{"compound": "reduced-density amorphous InGaZnO4 (ρ = 5.53 g cm⁻³)", "system": "Ga atom (bonded to 4 O; 3.98 Å from the defect) at an O vacancy holding one H (charge -1; as H on metal; the missing O was bonded to 1 Ga and 3 Zn; nearest metals Zn at 2.0 Å, Ga at 2.2 Å, Zn at 2.5 Å, Zn at 2.5 Å and Zn at 2.7 Å)", "method": "HSE06 on r²SCAN geometries", "remark": "such values missed their lab check; a learned potential made the glass; it may ionize in a larger cell; metals trap two of the electrons, and in HSE06 such forms are almost never as stable as charge +1", "⁷¹Ga QCC (C_Q) [MHz]": 25.5}